First-principles data

Task: estimate the r²SCAN result for Ba2InRuO6 [P-3m1, trigonal].
Answer: calculated band gap 1.28 eV

Task: estimate the PBEsol result for Ni5Ir3 [Cmmm, orthorhombic].
Answer: calculated band gap 0.00 eV

Q: What does r²SCAN give for AuScS2 [R-3m, rhombohedral]?
A: The calculated band gap is 1.41 eV.

Q: What does G0W0 with spin-orbit coupling give for zinc gallium sulfide (ZnGa2S4) [P-42m, tetragonal]?
A: The calculated band gap is 3.63 eV.